First-principles data

crystal, symmetry, case, theory, remark, "transverse orbital magnetoresistance Δρ/ρ (averaged over three axes, with field times mean free path at 100 T nm) [%]", "transverse orbital magnetoresistance Δρ/ρ (averaged over three axes, with field times mean free path at 1000 T nm) [%]", "longitudinal orbital magnetoresistance Δρ/ρ (averaged over three axes, with field times mean free path at 100 T nm) [%]", "longitudinal orbital magnetoresistance Δρ/ρ (averaged over three axes, with field times mean free path at 1000 T nm) [%]"
MgCd, Pmma, "r2SCAN structure, axes b < a < c", PBEsol + Boltzmann transport with a constant mean free path, not checked against measurements, 3.6, 80, 1.7, 35